Relaxed structures from a DFT study of these cases:
- bis(cyclopentadienyl)ruthenium adsorbed on bare Co(0001)
- the reaction RuCp2 → Ru(C5H5)* + C5H5* (RuCp2 = bis(cyclopentadienyl)ruthenium) on bare Co(0001)
- the reaction RuCp2 → C10H9Ru* + H* (by C-H scission; RuCp2 = bis(cyclopentadienyl)ruthenium) on bare Co(0001)

They can include metastable forms and reference structures, such as a clean host or a free molecule. Learned potentials proposed many of the starting structures, and made any amorphous part.

A slab (C10Co64H10Ru, net moment 114.6 μB), relaxed in r2SCAN+rVV10 with the first 32 atoms held:
85
Lattice="9.8533 0 0 -4.9267 8.5332 0 0 0 27.5" pbc="T T F"
Co 0 1.422 6
Co 2.463 1.422 6
Co 4.927 1.422 6
Co 7.39 1.422 6
Co -1.232 3.556 6
Co 1.232 3.556 6
Co 3.695 3.556 6
Co 6.158 3.556 6
Co -2.463 5.689 6
Co 0 5.689 6
Co 2.463 5.689 6
Co 4.927 5.689 6
Co -3.695 7.822 6
Co -1.232 7.822 6
Co 1.232 7.822 6
Co 3.695 7.822 6
Co 1.232 0.711 8.001
Co 3.695 0.711 8.001
Co 6.158 0.711 8.001
Co 8.622 0.711 8.001
Co 0 2.844 8.001
Co 2.463 2.844 8.001
Co 4.927 2.844 8.001
Co 7.39 2.844 8.001
Co -1.232 4.978 8.001
Co 1.232 4.978 8.001
Co 3.695 4.978 8.001
Co 6.158 4.978 8.001
Co -2.463 7.111 8.001
Co 0 7.111 8.001
Co 2.463 7.111 8.001
Co 4.927 7.111 8.001
Co -0.01 1.42 10.065
Co 2.459 1.428 10.053
Co 4.928 1.42 10.066
Co 7.385 1.423 10.103
Co -1.242 3.556 10.064
Co 1.228 3.558 10.059
Co 3.69 3.558 10.059
Co 6.16 3.556 10.065
Co -2.468 5.694 10.058
Co -0.002 5.689 10.053
Co 2.459 5.691 10.06
Co 4.92 5.689 10.053
Co -3.697 7.823 10.057
Co -1.238 7.823 10.057
Co 1.226 7.831 10.068
Co 3.692 7.83 10.067
Co 1.239 0.711 11.973
Co 3.678 0.711 11.972
Co 6.136 0.703 12.028
Co 8.635 0.704 12.025
Co 2.46 2.846 11.99
Co 0.009 2.854 11.97
Co 4.912 2.854 11.971
Co 7.387 2.865 12.02
Co -1.232 4.989 11.976
Co 1.228 4.979 11.99
Co 3.692 4.979 11.989
Co 6.152 4.991 11.976
Co -2.466 7.113 11.989
Co -0.013 7.101 11.973
Co 2.461 7.099 11.974
Co 4.933 7.103 11.974
C 7.494 0.153 14.715
H 5.258 0.394 14.729
C 6.237 0.85 14.725
H 2.697 7.613 14.699
H -0.249 0.924 14.783
C 8.545 1.131 14.757
C 6.513 2.26 14.768
C 7.938 2.433 14.788
H 5.776 3.049 14.789
H -1.391 3.376 14.831
Ru 7.326 1.312 16.553
C 7.466 0.058 18.33
H 5.238 0.285 18.316
C 6.213 0.745 18.339
H 2.675 7.521 18.301
H -0.288 0.837 18.364
C 8.506 1.037 18.364
C 6.479 2.148 18.378
C 7.896 2.328 18.393
H 5.739 2.933 18.391
H -1.438 3.274 18.42

A slab (C10Co64H10Ru, net moment 114.6 μB), relaxed in r2SCAN+rVV10 with the first 32 atoms held:
85
Lattice="9.8533 0 0 -4.9267 8.5332 0 0 0 27.5" pbc="T T F"
Co 0 1.422 6
Co 2.463 1.422 6
Co 4.927 1.422 6
Co 7.39 1.422 6
Co -1.232 3.556 6
Co 1.232 3.556 6
Co 3.695 3.556 6
Co 6.158 3.556 6
Co -2.463 5.689 6
Co 0 5.689 6
Co 2.463 5.689 6
Co 4.927 5.689 6
Co -3.695 7.822 6
Co -1.232 7.822 6
Co 1.232 7.822 6
Co 3.695 7.822 6
Co 1.232 0.711 8.001
Co 3.695 0.711 8.001
Co 6.158 0.711 8.001
Co 8.622 0.711 8.001
Co 0 2.844 8.001
Co 2.463 2.844 8.001
Co 4.927 2.844 8.001
Co 7.39 2.844 8.001
Co -1.232 4.978 8.001
Co 1.232 4.978 8.001
Co 3.695 4.978 8.001
Co 6.158 4.978 8.001
Co -2.463 7.111 8.001
Co 0 7.111 8.001
Co 2.463 7.111 8.001
Co 4.927 7.111 8.001
Co -0.014 1.419 10.048
Co -1.245 3.551 10.048
Co 6.154 3.551 10.04
Co 4.911 5.683 10.03
Co 3.684 7.826 10.04
Co 2.476 1.423 10.051
Co 4.933 1.407 10.106
Co 7.379 1.42 10.123
Co 3.691 3.549 10.054
Co 1.225 3.556 10.052
Co -2.463 5.706 10.056
Co 0.003 5.704 10.05
Co 2.453 5.695 10.055
Co -3.683 7.819 10.055
Co -1.233 7.825 10.105
Co 1.218 7.842 10.107
Co 1.228 0.729 11.934
Co -1.22 4.969 11.936
Co 6.141 4.992 11.932
Co 4.928 7.092 11.93
Co 8.646 0.65 12.024
Co -0.009 2.842 11.964
Co 2.454 2.838 11.977
Co 4.905 2.854 11.976
Co 7.347 2.899 12.026
Co 1.219 4.977 11.978
Co 3.687 4.975 11.97
Co -2.458 7.117 12.042
Co 2.457 7.093 11.978
Co 3.7 0.731 12.069
Co 0.018 7.105 12.069
Co 6.146 0.709 12.236
H -3.073 6.768 13.728
C 7.465 0.615 13.789
H 8.599 0.704 13.826
C 6.73 1.883 13.794
H 7.369 2.823 13.834
C -2.323 7.196 14.43
Ru -0.329 8.335 14.445
H 1.73 0.68 14.848
C 5.695 1.76 14.844
H -1.031 5.416 14.845
C 1.922 8.306 14.84
C -1.346 6.412 15.116
C -2.499 8.435 15.118
H 5.104 2.603 15.181
H 2.362 7.375 15.171
C 6.054 0.638 15.66
C -0.903 7.178 16.222
C -1.614 8.425 16.223
H 5.842 0.512 16.713
H 3.428 0.688 16.944
H -0.158 6.871 16.942

A slab (C10Co64H10Ru, net moment 114.7 μB), relaxed in r2SCAN+rVV10 with the first 32 atoms held:
85
Lattice="9.8533 0 0 -4.9267 8.5332 0 0 0 27.5" pbc="T T F"
Co 0 1.422 6
Co 2.463 1.422 6
Co 4.927 1.422 6
Co 7.39 1.422 6
Co -1.232 3.556 6
Co 1.232 3.556 6
Co 3.695 3.556 6
Co 6.158 3.556 6
Co -2.463 5.689 6
Co 0 5.689 6
Co 2.463 5.689 6
Co 4.927 5.689 6
Co -3.695 7.822 6
Co -1.232 7.822 6
Co 1.232 7.822 6
Co 3.695 7.822 6
Co 1.232 0.711 8.001
Co 3.695 0.711 8.001
Co 6.158 0.711 8.001
Co 8.622 0.711 8.001
Co 0 2.844 8.001
Co 2.463 2.844 8.001
Co 4.927 2.844 8.001
Co 7.39 2.844 8.001
Co -1.232 4.978 8.001
Co 1.232 4.978 8.001
Co 3.695 4.978 8.001
Co 6.158 4.978 8.001
Co -2.463 7.111 8.001
Co 0 7.111 8.001
Co 2.463 7.111 8.001
Co 4.927 7.111 8.001
Co 2.447 1.421 10.03
Co 3.683 3.548 10.031
Co -1.243 3.564 10.048
Co 6.149 3.567 10.049
Co 4.921 5.699 10.044
Co -0.023 1.413 10.056
Co 4.943 1.412 10.081
Co 7.362 1.426 10.107
Co 1.218 3.556 10.052
Co -2.459 5.7 10.069
Co -0.001 5.692 10.055
Co 2.447 5.703 10.051
Co -3.7 7.819 10.071
Co -1.231 7.818 10.074
Co 3.684 7.829 10.058
Co 1.238 7.867 10.128
Co 3.71 4.942 11.936
Co 1.23 0.727 11.96
Co 8.56 0.707 12.006
Co 3.672 0.777 11.967
Co -0.013 2.843 11.959
Co 2.454 2.853 11.957
Co 4.922 2.856 11.974
Co 7.374 2.889 11.975
Co -1.232 4.986 11.996
Co 1.232 4.962 11.989
Co 6.152 4.989 11.965
Co 2.447 7.025 12.032
Co -2.467 7.105 12.042
Co 0.02 7.065 12.022
Co 4.907 7.104 11.985
Co 6.109 0.772 12.348
C 3.287 7.704 13.786
C 7.679 0.545 13.949
C 2.182 6.787 14.048
Ru -0.96 8.046 14.045
H 4.309 7.448 14.092
H 1.106 0.712 14.195
H 8.292 1.377 14.29
H 2.385 5.781 14.403
C 6.33 0.426 14.474
H -3.479 6.582 14.639
C 1.068 7.549 14.677
C 1.905 0.246 14.764
C -2.854 7.38 15.015
H 5.93 1.226 15.082
H 3.08 2.013 15.445
C 2.924 0.944 15.465
H 0.865 7.202 15.691
C -1.773 7.225 15.931
C -1.252 8.523 16.206
H -1.416 6.287 16.328
H 4.514 0.214 16.848

A slab (C10Co64H10Ru, net moment 114.6 μB), relaxed in r2SCAN+rVV10 with the first 32 atoms held:
85
Lattice="9.8533 0 0 -4.9267 8.5332 0 0 0 27.5" pbc="T T F"
Co 0 1.422 6
Co 2.463 1.422 6
Co 4.927 1.422 6
Co 7.39 1.422 6
Co -1.232 3.556 6
Co 1.232 3.556 6
Co 3.695 3.556 6
Co 6.158 3.556 6
Co -2.463 5.689 6
Co 0 5.689 6
Co 2.463 5.689 6
Co 4.927 5.689 6
Co -3.695 7.822 6
Co -1.232 7.822 6
Co 1.232 7.822 6
Co 3.695 7.822 6
Co 1.232 0.711 8.001
Co 3.695 0.711 8.001
Co 6.158 0.711 8.001
Co 8.622 0.711 8.001
Co 0 2.844 8.001
Co 2.463 2.844 8.001
Co 4.927 2.844 8.001
Co 7.39 2.844 8.001
Co -1.232 4.978 8.001
Co 1.232 4.978 8.001
Co 3.695 4.978 8.001
Co 6.158 4.978 8.001
Co -2.463 7.111 8.001
Co 0 7.111 8.001
Co 2.463 7.111 8.001
Co 4.927 7.111 8.001
Co -0.008 1.423 10.053
Co 2.459 1.428 10.058
Co 4.925 1.423 10.053
Co 7.385 1.425 10.059
Co -1.235 3.564 10.066
Co 1.229 3.557 10.058
Co 3.688 3.557 10.057
Co 6.153 3.565 10.067
Co -2.469 5.691 10.104
Co -0.01 5.687 10.064
Co 2.458 5.695 10.053
Co 4.927 5.687 10.067
Co -3.694 7.823 10.066
Co -1.242 7.823 10.064
Co 1.228 7.825 10.059
Co 3.69 7.825 10.059
Co 1.224 0.727 11.974
Co 3.695 0.724 11.975
Co 6.153 0.713 11.99
Co 8.618 0.714 11.989
Co 0.005 2.838 11.975
Co 2.46 2.847 11.989
Co 4.915 2.836 11.974
Co 7.387 2.832 11.972
Co -1.22 4.971 12.022
Co 1.238 4.978 11.975
Co 3.677 4.978 11.973
Co 6.137 4.97 12.03
Co -2.467 7.134 12.024
Co 0.008 7.12 11.97
Co 2.459 7.113 11.99
Co 4.912 7.121 11.972
H 7.755 3.431 14.74
C -2.301 4.493 14.739
H 5.305 4.585 14.719
C 6.252 5.104 14.721
C -3.42 6.53 14.747
H 5.646 7.269 14.75
H -0.247 5.403 14.821
C -1.318 5.538 14.784
C -2.01 6.798 14.787
H -1.55 7.774 14.827
Ru -2.576 5.66 16.559
H 7.718 3.385 18.333
C -2.364 4.439 18.349
H 5.251 4.471 18.289
C 6.182 5.015 18.327
H 5.52 7.154 18.349
H -0.34 5.397 18.418
C -1.413 5.505 18.394
C -3.529 6.436 18.358
C -2.133 6.738 18.4
H -1.699 7.726 18.427

A slab (C10Co64H10Ru, net moment 114.9 μB), relaxed in r2SCAN+rVV10 with the first 32 atoms held:
85
Lattice="9.8533 0 0 -4.9267 8.5332 0 0 0 27.5" pbc="T T F"
Co 0 1.422 6
Co 2.463 1.422 6
Co 4.927 1.422 6
Co 7.39 1.422 6
Co -1.232 3.556 6
Co 1.232 3.556 6
Co 3.695 3.556 6
Co 6.158 3.556 6
Co -2.463 5.689 6
Co 0 5.689 6
Co 2.463 5.689 6
Co 4.927 5.689 6
Co -3.695 7.822 6
Co -1.232 7.822 6
Co 1.232 7.822 6
Co 3.695 7.822 6
Co 1.232 0.711 8.001
Co 3.695 0.711 8.001
Co 6.158 0.711 8.001
Co 8.622 0.711 8.001
Co 0 2.844 8.001
Co 2.463 2.844 8.001
Co 4.927 2.844 8.001
Co 7.39 2.844 8.001
Co -1.232 4.978 8.001
Co 1.232 4.978 8.001
Co 3.695 4.978 8.001
Co 6.158 4.978 8.001
Co -2.463 7.111 8.001
Co 0 7.111 8.001
Co 2.463 7.111 8.001
Co 4.927 7.111 8.001
Co 4.917 1.422 10.04
Co 7.382 1.44 10.049
Co 6.165 3.548 10.049
Co 3.688 3.559 10.039
Co 4.925 5.691 10.04
Co 1.227 7.823 10.039
Co 3.692 7.828 10.039
Co -0.002 1.443 10.089
Co 2.444 1.416 10.053
Co -1.225 3.565 10.142
Co 1.213 3.559 10.085
Co -2.451 5.686 10.088
Co -0.011 5.679 10.084
Co 2.447 5.684 10.052
Co -3.692 7.829 10.074
Co -1.251 7.817 10.052
Co 8.576 0.696 11.95
Co 2.491 2.852 11.936
Co 0.018 7.136 11.936
Co 1.228 0.712 12.038
Co 3.701 0.718 11.95
Co 6.15 0.719 11.958
Co 4.926 2.839 11.958
Co 7.397 2.853 12.04
Co 1.218 4.974 12.017
Co 3.682 4.982 11.964
Co 6.119 4.952 11.95
Co -2.465 7.113 12.039
Co 2.457 7.104 11.963
Co 4.901 7.1 11.959
Co 0.016 2.828 12.199
Co -1.24 5.006 12.187
H 1.164 0.676 13.764
C 0.579 1.692 13.822
C -1.937 6.061 13.82
H -2.523 7.08 13.758
H 2.292 3.106 14.33
H 0.142 6.836 14.335
H 8.351 0.932 14.362
H 6.212 4.645 14.357
Ru -0.683 3.882 14.531
C -0.682 1.598 14.609
C 1.301 2.743 14.586
C -2.655 5.022 14.608
C -0.671 6.164 14.591
C -0.519 2.201 15.883
C 0.715 2.92 15.867
C -2.058 4.864 15.885
C -0.818 5.571 15.873
H -1.198 2.11 16.719
H 1.149 3.47 16.688
H -2.479 4.322 16.72
H -0.127 5.67 16.697

A slab (C10Co64H10Ru, net moment 114.6 μB), relaxed in r2SCAN+rVV10 with the first 32 atoms held:
85
Lattice="9.8533 0 0 -4.9267 8.5332 0 0 0 27.5" pbc="T T F"
Co 0 1.422 6
Co 2.463 1.422 6
Co 4.927 1.422 6
Co 7.39 1.422 6
Co -1.232 3.556 6
Co 1.232 3.556 6
Co 3.695 3.556 6
Co 6.158 3.556 6
Co -2.463 5.689 6
Co 0 5.689 6
Co 2.463 5.689 6
Co 4.927 5.689 6
Co -3.695 7.822 6
Co -1.232 7.822 6
Co 1.232 7.822 6
Co 3.695 7.822 6
Co 1.232 0.711 8.001
Co 3.695 0.711 8.001
Co 6.158 0.711 8.001
Co 8.622 0.711 8.001
Co 0 2.844 8.001
Co 2.463 2.844 8.001
Co 4.927 2.844 8.001
Co 7.39 2.844 8.001
Co -1.232 4.978 8.001
Co 1.232 4.978 8.001
Co 3.695 4.978 8.001
Co 6.158 4.978 8.001
Co -2.463 7.111 8.001
Co 0 7.111 8.001
Co 2.463 7.111 8.001
Co 4.927 7.111 8.001
Co -0.002 1.426 10.104
Co 2.454 1.421 10.069
Co 4.924 1.429 10.053
Co 7.39 1.422 10.063
Co -1.229 3.555 10.065
Co 1.221 3.557 10.07
Co 3.689 3.558 10.059
Co 6.153 3.56 10.059
Co -2.471 5.689 10.052
Co -0.005 5.695 10.056
Co 2.462 5.691 10.053
Co 4.923 5.691 10.06
Co -3.699 7.832 10.066
Co -1.233 7.823 10.056
Co 1.225 7.824 10.059
Co 3.689 7.83 10.064
Co 1.246 0.703 12.03
Co 3.709 0.71 11.971
Co 6.147 0.712 11.978
Co 8.601 0.704 12.013
Co 4.923 2.848 11.987
Co -0.005 2.866 12.032
Co 2.471 2.854 11.976
Co 7.373 2.853 11.97
Co -1.24 4.991 11.972
Co 1.233 4.997 11.972
Co 3.691 4.982 11.989
Co 6.155 4.981 11.991
Co -2.459 7.103 11.972
Co -0.004 7.114 11.989
Co 2.453 7.107 11.977
Co 4.922 7.1 11.972
C 1.157 2.156 14.647
H 2.056 2.756 14.591
H 1.953 0.052 14.707
C 1.103 0.72 14.709
C -0.189 2.654 14.725
H -0.482 3.694 14.733
C 9.577 0.334 14.822
C 8.781 1.526 14.833
H 7.705 1.57 14.909
H 4.28 7.855 14.884
Ru 0.272 1.549 16.544
H 2.279 2.914 18.171
H 2.212 0.22 18.273
C 1.357 0.877 18.31
C 1.393 2.304 18.255
C 0.048 2.781 18.326
H -0.26 3.815 18.305
C -0.009 0.472 18.415
C -0.818 1.65 18.425
H 7.959 1.68 18.494
H 4.56 7.989 18.475

A slab (C10Co64H10Ru, net moment 114.6 μB), relaxed in r2SCAN+rVV10 with the first 32 atoms held:
85
Lattice="9.8533 0 0 -4.9267 8.5332 0 0 0 27.5" pbc="T T F"
Co 0 1.422 6
Co 2.463 1.422 6
Co 4.927 1.422 6
Co 7.39 1.422 6
Co -1.232 3.556 6
Co 1.232 3.556 6
Co 3.695 3.556 6
Co 6.158 3.556 6
Co -2.463 5.689 6
Co 0 5.689 6
Co 2.463 5.689 6
Co 4.927 5.689 6
Co -3.695 7.822 6
Co -1.232 7.822 6
Co 1.232 7.822 6
Co 3.695 7.822 6
Co 1.232 0.711 8.001
Co 3.695 0.711 8.001
Co 6.158 0.711 8.001
Co 8.622 0.711 8.001
Co 0 2.844 8.001
Co 2.463 2.844 8.001
Co 4.927 2.844 8.001
Co 7.39 2.844 8.001
Co -1.232 4.978 8.001
Co 1.232 4.978 8.001
Co 3.695 4.978 8.001
Co 6.158 4.978 8.001
Co -2.463 7.111 8.001
Co 0 7.111 8.001
Co 2.463 7.111 8.001
Co 4.927 7.111 8.001
Co 2.465 1.426 10.041
Co 1.236 3.573 10.044
Co 3.701 3.556 10.05
Co 4.926 5.695 10.048
Co -3.695 7.821 10.038
Co -1.234 7.829 10.031
Co -0.023 1.418 10.05
Co 4.946 1.419 10.098
Co 7.373 1.408 10.099
Co -1.244 3.561 10.061
Co 6.166 3.551 10.065
Co -2.456 5.677 10.064
Co -0.008 5.683 10.066
Co 2.461 5.699 10.076
Co 1.241 7.837 10.122
Co 3.689 7.835 10.072
Co 0.03 2.847 11.915
Co -2.491 7.112 11.927
Co 1.232 0.716 11.953
Co 3.684 0.718 11.968
Co 2.461 2.837 11.957
Co 7.419 2.847 12.011
Co 4.907 2.861 11.994
Co 1.264 4.997 12.003
Co 3.712 4.982 12.002
Co 6.172 4.979 12.001
Co -0.059 7.12 11.988
Co 4.935 7.121 11.966
Co 8.641 0.685 12.072
Co -1.234 4.981 12.081
Co 2.498 7.079 12.065
Co 6.125 0.712 12.204
H 4.934 4.284 13.007
C 7.498 1.583 13.738
C -0.409 5.651 13.762
H 7.713 2.673 13.901
C 8.593 0.654 14.074
H 1.368 4.3 14.201
Ru 1.118 7.313 14.236
H -0.297 1.06 14.381
H -1.889 7.208 14.444
C 6.302 1.075 14.5
C 0.734 5.128 14.508
H 5.446 1.718 14.663
C -1 6.628 14.657
C 3.077 8.158 14.969
C 6.798 0.181 15.521
H 3.719 7.474 15.509
C 0.825 5.772 15.774
C -0.265 6.687 15.867
H 6.43 0.102 16.537
H 1.556 5.564 16.542
H -0.496 7.317 16.713

A slab (C10Co64H10Ru, net moment 115.4 μB), relaxed in r2SCAN+rVV10 with the first 32 atoms held:
85
Lattice="9.8533 0 0 -4.9267 8.5332 0 0 0 27.5" pbc="T T F"
Co 0 1.422 6
Co 2.463 1.422 6
Co 4.927 1.422 6
Co 7.39 1.422 6
Co -1.232 3.555 6
Co 1.232 3.555 6
Co 3.695 3.555 6
Co 6.158 3.555 6
Co -2.463 5.689 6
Co 0 5.689 6
Co 2.463 5.689 6
Co 4.927 5.689 6
Co -3.695 7.822 6
Co -1.232 7.822 6
Co 1.232 7.822 6
Co 3.695 7.822 6
Co 1.232 0.711 8.001
Co 3.695 0.711 8.001
Co 6.158 0.711 8.001
Co 8.622 0.711 8.001
Co 0 2.844 8.001
Co 2.463 2.844 8.001
Co 4.927 2.844 8.001
Co 7.39 2.844 8.001
Co -1.232 4.978 8.001
Co 1.232 4.978 8.001
Co 3.695 4.978 8.001
Co 6.158 4.978 8.001
Co -2.463 7.111 8.001
Co 0 7.111 8.001
Co 2.463 7.111 8.001
Co 4.927 7.111 8.001
Co -0.004 1.42 10.047
Co 2.457 1.428 10.023
Co 7.394 1.429 10.026
Co -1.238 3.559 10.047
Co 1.226 3.556 10.046
Co -0.002 5.687 10.023
Co 4.924 1.424 10.081
Co 3.697 3.569 10.081
Co 6.145 3.568 10.074
Co -2.478 5.693 10.064
Co 2.475 5.689 10.078
Co 4.918 5.687 10.128
Co -3.702 7.813 10.066
Co -1.23 7.827 10.076
Co 1.229 7.825 10.079
Co 3.699 7.809 10.074
Co -1.223 4.964 11.95
Co 1.221 0.728 11.952
Co 8.631 0.719 11.96
Co 3.621 0.753 12.019
Co 6.229 0.755 12.011
Co -0.01 2.842 11.975
Co 2.43 2.839 11.959
Co 4.919 2.844 12.033
Co 7.401 2.851 11.96
Co 1.208 4.957 11.956
Co -0.003 7.037 12.018
Co -2.45 7.12 12.016
Co 2.455 7.109 12.025
Co 3.632 4.945 12.103
Co 6.189 4.969 12.069
Co 4.932 7.141 12.074
Ru 4.936 0.02 13.842
C 5.893 6.223 13.999
C 4.312 4.511 14.143
C 5.74 4.785 14.083
C 3.611 5.753 14.147
C 4.583 6.834 14.091
H -3.045 6.738 14.277
H 3.895 3.571 14.479
H 6.494 4.136 14.509
H 2.589 5.878 14.48
H 4.42 7.815 14.518
H 2.356 8.146 15.615
C 5.617 1.097 15.695
H 6.14 2.04 15.657
H 0.39 6.291 15.746
C 0.261 7.363 15.74
C 1.297 8.342 15.674
C 4.204 0.918 15.782
H 3.459 1.697 15.831
C -0.984 8.054 15.811
H -1.958 7.598 15.889

A slab (C10Co64H10Ru, net moment 115.4 μB), relaxed in r2SCAN+rVV10 with the first 32 atoms held:
85
Lattice="9.8533 0 0 -4.9267 8.5332 0 0 0 27.5" pbc="T T F"
Co 0 1.422 6
Co 2.463 1.422 6
Co 4.927 1.422 6
Co 7.39 1.422 6
Co -1.232 3.556 6
Co 1.232 3.556 6
Co 3.695 3.556 6
Co 6.158 3.556 6
Co -2.463 5.689 6
Co 0 5.689 6
Co 2.463 5.689 6
Co 4.927 5.689 6
Co -3.695 7.822 6
Co -1.232 7.822 6
Co 1.232 7.822 6
Co 3.695 7.822 6
Co 1.232 0.711 8.001
Co 3.695 0.711 8.001
Co 6.158 0.711 8.001
Co 8.622 0.711 8.001
Co 0 2.844 8.001
Co 2.463 2.844 8.001
Co 4.927 2.844 8.001
Co 7.39 2.844 8.001
Co -1.232 4.978 8.001
Co 1.232 4.978 8.001
Co 3.695 4.978 8.001
Co 6.158 4.978 8.001
Co -2.463 7.111 8.001
Co 0 7.111 8.001
Co 2.463 7.111 8.001
Co 4.927 7.111 8.001
Co -0.002 1.42 10.047
Co 2.454 1.429 10.027
Co 7.391 1.429 10.022
Co -1.231 3.556 10.045
Co 1.233 3.559 10.047
Co -0.005 5.687 10.022
Co 4.923 1.425 10.082
Co 3.703 3.568 10.074
Co 6.15 3.569 10.08
Co -2.481 5.689 10.076
Co 2.471 5.693 10.064
Co 4.931 5.688 10.128
Co -3.705 7.81 10.073
Co -1.235 7.826 10.079
Co 1.224 7.828 10.074
Co 3.696 7.812 10.067
Co 1.217 4.964 11.949
Co 1.219 0.719 11.961
Co 8.63 0.727 11.951
Co 3.621 0.757 12.015
Co 6.228 0.752 12.015
Co 0.006 2.841 11.975
Co 4.931 2.849 12.038
Co 7.421 2.84 11.956
Co 2.449 2.852 11.962
Co -1.214 4.958 11.955
Co 0.001 7.036 12.017
Co -2.457 7.111 12.023
Co 2.446 7.12 12.016
Co 6.219 4.946 12.104
Co 3.659 4.971 12.067
Co 4.919 7.14 12.077
Ru 4.92 0.013 13.841
C 3.951 6.205 13.992
C 5.526 4.487 14.137
C 4.099 4.766 14.076
C 6.231 5.727 14.147
C 5.264 6.812 14.089
H 3.038 6.723 14.273
H 5.94 3.546 14.476
H 3.343 4.121 14.506
H -2.602 5.849 14.486
H -4.425 7.789 14.526
H -2.362 8.224 15.621
C 4.278 1.12 15.692
H 3.786 2.079 15.651
C -0.294 7.373 15.747
C -1.297 8.385 15.678
C 5.685 0.894 15.772
H 6.455 1.648 15.813
H -0.459 6.306 15.76
C 0.972 8.021 15.81
H 1.931 7.532 15.889

A slab (C10Co64H10Ru, net moment 115.4 μB), relaxed in r2SCAN+rVV10 with the first 32 atoms held:
85
Lattice="9.8533 0 0 -4.9267 8.5332 0 0 0 27.5" pbc="T T F"
Co 0 1.422 6
Co 2.463 1.422 6
Co 4.927 1.422 6
Co 7.39 1.422 6
Co -1.232 3.555 6
Co 1.232 3.555 6
Co 3.695 3.555 6
Co 6.158 3.555 6
Co -2.463 5.689 6
Co 0 5.689 6
Co 2.463 5.689 6
Co 4.927 5.689 6
Co -3.695 7.822 6
Co -1.232 7.822 6
Co 1.232 7.822 6
Co 3.695 7.822 6
Co 1.232 0.711 8.001
Co 3.695 0.711 8.001
Co 6.158 0.711 8.001
Co 8.622 0.711 8.001
Co 0 2.844 8.001
Co 2.463 2.844 8.001
Co 4.927 2.844 8.001
Co 7.39 2.844 8.001
Co -1.232 4.978 8.001
Co 1.232 4.978 8.001
Co 3.695 4.978 8.001
Co 6.158 4.978 8.001
Co -2.463 7.111 8.001
Co 0 7.111 8.001
Co 2.463 7.111 8.001
Co 4.927 7.111 8.001
Co 3.708 3.547 10.034
Co -1.233 3.553 10.038
Co 1.232 3.566 10.048
Co 2.455 5.684 10.047
Co 4.933 5.696 10.049
Co 1.234 7.825 10.036
Co 0.003 1.415 10.067
Co 2.46 1.413 10.052
Co 4.927 1.417 10.051
Co 7.404 1.415 10.068
Co 6.162 3.557 10.051
Co -2.457 5.708 10.093
Co -0.012 5.695 10.085
Co -3.698 7.825 10.148
Co -1.245 7.807 10.092
Co 3.704 7.824 10.066
Co -0.003 2.858 11.948
Co 2.47 2.87 11.944
Co 3.675 4.958 11.941
Co 2.453 7.109 11.947
Co 3.702 0.721 11.982
Co 6.171 0.722 11.971
Co 8.665 0.687 12.038
Co 4.931 2.841 11.972
Co 7.387 2.83 11.971
Co -1.257 4.922 12.035
Co 1.213 4.99 12.016
Co 6.152 4.966 11.979
Co 0.039 7.162 12.03
Co 1.27 0.786 12.078
Co 4.882 7.037 12.072
Co -2.454 7.106 12.177
C 0.239 0.694 13.99
Ru -1.043 6.306 14.048
C 4.435 7.947 13.985
C 1.643 0.402 14.063
C 5.401 6.887 14.054
C -3.092 7.468 14.133
H 1.597 4.843 14.31
H -0.195 1.604 14.385
H 3.43 7.854 14.379
H 2.369 1.087 14.484
H 5.18 5.911 14.47
C 0.786 5.288 14.878
H -2.563 7.161 15.065
H -0.639 3.58 15.155
H 1.474 7.401 15.182
C -0.375 4.605 15.357
C 0.747 6.628 15.372
C -1.112 5.511 16.161
C -0.417 6.763 16.17
H -2.043 5.294 16.663
H -0.73 7.662 16.68
